Simulation summary

r2SCAN+rVV10 with HSE06 band edges run on Al4Sb3As [P-43m], interstitial Ni, an ordered alloy (remark: a lower state may be missing; a charge may not be stable) finished: highest stable charge = 2 e
r2SCAN with HSE06 band edges run on CaF2 [Fm-3m, cubic], substitutional barium impurity at the calcium site finished: highest stable charge = 0.00 e, lowest stable charge = -1 e
DD-RSH-CAM run on rhombohedral YOF [R-3m], Be on Y's site (remark: the carriers may be the host's own; a charge may not be stable; a further charge may be stable; this method missed its lab check) finished: highest stable charge = 3 e
r2SCAN with HSE06 band edges run on ordered Ga0.25Al0.75P [P-43m, cubic], interstitial sodium, ordered alloy (remark: a lower state may be missing) finished: highest stable charge = 1 e, lowest stable charge = 0.00 e
HSE06 hybrid DFT run on ferroelectric TaLiO3, substitutional erbium impurity at the tantalum site (remark: a charge may not be stable) finished: highest stable charge = 4 e
DD-RSH-CAM run on ordered In0.25Al0.75As [P-43m, cubic], substitutional tungsten impurity at the aluminum site, ordered alloy finished: highest stable charge = 1 e, lowest stable charge = -1 e
HSE06 hybrid DFT run on ordered Mg0.125Zn0.875Se [F-43m, cubic], substitutional rhenium impurity at the zinc site, atomically ordered alloy, substitution at the 4b Wyckoff site, 4 neighbouring Se atoms, average site–Se distance 2.47 Å (remark: a charge may not be stable) finished: highest stable charge = 3 e
DD-RSH-CAM run on BiSbTe3 [P2/m, monoclinic], interstitial chlorine, ordered alloy (remark: a lower state may be missing; this method missed its lab check) finished: highest stable charge = 1 e, lowest stable charge = -1 e
HSE06 hybrid DFT run on orthorhombic Sb2Se3 [Pnma, orthorhombic], interstitial silver (remark: a lower state may be missing; a charge may not be stable; this method missed its lab check) finished: highest stable charge = 3 e
DD-RSH-CAM run on ordered Mg0.25Zn0.75Se [P-43m, cubic], substitutional molybdenum impurity at the zinc site, ordered alloy finished: highest stable charge = 2 e, lowest stable charge = -1 e
r2SCAN with HSE06 band edges run on orthorhombic YF3 [Pnma, orthorhombic], substitutional bromine impurity at the fluorine site, 4c site, 3 Y and 8 F neighbors at an average distance of 2.63 Å (remark: a further charge may be stable; the carriers may be the host's own; a charge may not be stable) finished: highest stable charge = 4 e, lowest stable charge = -4 e
HSE06 hybrid DFT run on α-As2Te3 [C2/m, monoclinic], substitutional cobalt impurity at the arsenic site, Wyckoff letter i, multiplicity 4, bonded to 6 Te, mean bond length 2.88 Å (remark: this method missed its lab check) finished: highest stable charge = 0.00 e, lowest stable charge = -1 e
r2SCAN+rVV10 with HSE06 band edges run on ordered Mg0.5Zn0.5Se [P-4m2, tetragonal], substitutional lead impurity at the zinc site, ordered alloy (remark: a further charge may be stable) finished: highest stable charge = 2 e, lowest stable charge = 0.00 e
r2SCAN with HSE06 band edges run on luzonite Ga0.75Al0.25As, substitutional magnesium impurity at the gallium site, ordered alloy (remark: this method missed its lab check) finished: highest stable charge = 0.00 e, lowest stable charge = -1 e
DD-RSH-CAM run on ordered AlSb0.125As0.875 [F-43m, cubic], interstitial cobalt, ordered alloy (remark: a lower state may be missing; a further charge may be stable; this method missed its lab check) finished: highest stable charge = 1 e, lowest stable charge = 0.00 e
HSE06 hybrid DFT run on cristobalite-like GeSe2 [I-42d], interstitial Pt (remark: a lower state may be missing; a further charge may be stable; this method missed its lab check) finished: highest stable charge = 2 e, lowest stable charge = -2 e